r2SCAN predicts that URuSb$_{2}$ (P4/nmm, No. 129) has a density of states within about 0.2 eV of the Fermi level of 0.659 states/eV per atom, a spin polarisation near the Fermi level of 34.81 % and a largest spin moment on one atom of 2.301 μB.
PBEsol predicts that Ba$_{2}$Cd$_{4}$InSi$_{3}$ (P-4m2, No. 115) (lattice parameters set to Ba$_{2}$Ag$_{4}$InSi$_{3}$ values) has a density of states within about 0.2 eV of the Fermi level of 0.308 states/eV per atom.
HSE06 gives Ru7Rh2Ni (P3m1) (-4.5% biaxial strain in the (0001) plane) a density of states within about 0.2 eV of the Fermi level of 0.674 states/eV per atom, an energy relative to the unstrained cell of 131.8 meV/atom and a mean in-plane stress, positive in tension of -40.13 GPa.
PBEsol gives TiWMoCo (Imm2, No. 44) a density of states within about 0.2 eV of the Fermi level of 1.039 states/eV per atom, a mean Fermi velocity of 3.137 10⁵ m/s, a spin polarisation near the Fermi level of 5.52 % and a largest spin moment on one atom of 0.870 μB.
LDA gives NbInF$_{3}$ (Pm-3m, No. 221) a density of states within about 0.2 eV of the Fermi level of 1.150 states/eV per atom.
AM05 predicts that K2NiH4 (I4/mmm) has a density of states within about 0.2 eV of the Fermi level of 0.182 states/eV per atom.
r2SCAN gives Ti$_{2}$InN MAX phase (-0.8% (10-10) biaxial strain) a density of states within about 0.2 eV of the Fermi level of 0.534 states/eV per atom, an energy relative to the unstrained cell of 1.934 meV/atom and a mean in-plane stress, positive in tension of -2.571 GPa.
optPBE-vdW predicts that Hf$_{2}$RhNi$_{3}$Al$_{2}$ (P3m1, No. 156) has a density of states within about 0.2 eV of the Fermi level of 0.601 states/eV per atom.
LDA gives Ta$_{8}$Sb (I4/mmm, No. 139) a density of states within about 0.2 eV of the Fermi level of 0.965 states/eV per atom.
rev-vdW-DF2 gives Pd$_{2}$Ga$_{3}$ (P6$_{3}$/mmc, No. 194) (lattice parameters set to Pd$_{2}$Sn$_{3}$ values) (remark: doubtful) a density of states within about 0.2 eV of the Fermi level of 0.493 states/eV per atom.
PBEsol gives Mn3AsCl2Br (Pm) (-1% biaxial strain in the (010) plane) a density of states within about 0.2 eV of the Fermi level of 0.652 states/eV per atom, a spin polarisation near the Fermi level of -87.96 % and a largest spin moment on one atom of 4.300 μB.
PBEsol predicts that HfRu$_{3}$C (Pm-3m, No. 221) has a density of states within about 0.2 eV of the Fermi level of 0.281 states/eV per atom.
r2SCAN predicts that A15 Ti3Ir (Pm-3n) (+0.75% uniaxial strain along [110]) (remark: doubtful: the cells may differ in a second way, such as a distortion that only some of them made, so their differences needn't come from the stated change) has a density of states within about 0.2 eV of the Fermi level of 1.136 states/eV per atom.
rev-vdW-DF2 gives TiCo (Pm-3m, No. 221) (-1% (110) biaxial strain) a density of states within about 0.2 eV of the Fermi level of 1.227 states/eV per atom, a mean Fermi velocity of 3.191 10⁵ m/s, a spin polarisation near the Fermi level of 4.60 % and a largest spin moment on one atom of 0.624 μB.
TM predicts that fluorite-type AuIn$_{2}$ (-1.5% (110) biaxial strain) has a density of states within about 0.2 eV of the Fermi level of 0.327 states/eV per atom, a mean Fermi velocity of 11.78 10⁵ m/s and a mean in-plane stress, positive in tension of -1.577 GPa.
WC gives Cu$_{2}$Ge (P-62m, No. 189) a density of states within about 0.2 eV of the Fermi level of 0.288 states/eV per atom.